Computed values

r2SCAN+SOC run on rhombohedral Pt4GeSe5 (R-3m, No. 166) (remark: doubtful) finished: N(E) within ~0.2 eV of EF = 0.464 states/eV per atom
MS0 run on monoclinic Fe9Ge (C2/m, No. 12), +2.4% uniaxial strain along [001] finished: N(E) within ~0.2 eV of EF = 0.615 states/eV per atom, spin polarization near the Fermi level = 9.10 %, largest on-site spin moment = 2.413 Bohr magnetons